{"formula": "Ca2Hf2SiCl5", "sg": "Immm", "xc": "GGA-PBEsol", "enthalpy of formation [eV atom⁻¹]": -1.57}
{"formula": "NbCoSi2", "sg": "P4/mmm", "xc": "r²SCAN", "enthalpy of formation [eV atom⁻¹]": -0.19}
{"formula": "CuAl3", "sg": "Pm-3m", "xc": "GGA-PBE", "lowest ω_opt(Γ) (< 0 if imaginary) [1/cm]": 108.7}
{"formula": "Ag6InSn", "sg": "P4/mmm", "case": "+3% biaxial strain in the (001) plane", "xc": "DFT-LDA", "remark": "doubtful", "ΔE vs. the undeformed cell [meV/atom]": 2.935}
{"formula": "orthorhombic palladium disulfide", "xc": "rVV10", "DOS within ~0.4 eV of E_F [states/eV per atom]": 0.168, "isotropic shear modulus μ (Hill approximation) [GPa]": 23.25, "E_VRH [GPa]": 60.03, "Poisson's ratio from the Hill-averaged bulk and shear moduli": 0.291, "aggregate compressional wave velocity V_P [km s⁻¹]": 4.069, "polycrystalline shear wave velocity [km s⁻¹]": 2.210}
{"formula": "SnSi6C7", "sg": "R3m", "case": "[0001], [1-100] shear strain component = +6.75%", "xc": "GFN1-xTB (tight binding)", "ΔE vs. the undeformed cell [meV/atom]": 16.69, "shear stress component [GPa]": 6.908}
{"formula": "BC2N", "sg": "P2221", "case": "-2.4% biaxial strain in the (010) plane, other dimensions held", "xc": "GGA-PBEsol", "average distance from each atom to its closest neighbor [Å]": 1.522, "distance from nitrogen to the closest atom in its first coordination shell [Å]": 1.521, "d_max from N to its first coordination shell [Å]": 1.559}
{"formula": "BaPb", "sg": "Cmcm", "xc": "rSCAN", "theoretical band gap E_g [eV]": 0.00}
{"formula": "ordered Ta0.5Nb0.5C", "sg": "P-6", "xc": "PET-OMAD-S (machine-learned potential)", "bulk modulus B [GPa]": 266}
{"formula": "HfZrCN", "sg": "Cm", "xc": "SevenNet-l3i5 (machine-learned potential)", "relative energy vs. the P2/m ordering with 25% heteroatomic pairs [meV/atom]": 2.160}
{"formula": "GeBiSbTe4", "sg": "R3m", "case": "+1.6% uniaxial strain along [1-100]", "xc": "rev-vdW-DF2", "ΔE vs. the undeformed cell [meV/atom]": 1.070, "σ (uniaxial, tension positive) [GPa]": 0.698}
{"formula": "ZrTiMo4N6", "sg": "P-3m1", "case": "+2.25% biaxial strain in the (0001) plane, other dimensions held", "xc": "GGA-PBEsol", "DOS within ~0.4 eV of E_F [states/eV per atom]": 0.401, "ΔE vs. the undeformed cell [meV/atom]": 21.97, "mean in-plane stress σ_∥ (positive = tensile) [GPa]": 14.95}
{"formula": "TaPbSe2", "sg": "P-6m2", "xc": "rev-vdW-DF2", "enthalpy of formation [eV atom⁻¹]": -0.67}
{"formula": "Na2KS3", "sg": "Amm2", "xc": "PET-MAD-S 1.6 (machine-learned potential)", "enthalpy of formation [eV atom⁻¹]": -1.06}
{"formula": "Ru2Ir", "sg": "P-3m1", "xc": "GGA-PBE", "c-axis resistivity scaling figure of merit (ρ_0λ) [10⁻¹⁶ Ω m²]": 6.112}
{"formula": "WMnP2Br2", "sg": "P-6m2", "xc": "GGA-PBE", "theoretical band gap E_g [eV]": 0.00}